DFT results

According to r²SCAN+rVV10, MgH₄S₂Cl₂ (space group C2/m) has a minimum H–S interatomic distance of 1.34 Å and a minimum Mg–Cl interatomic distance of 2.43 Å.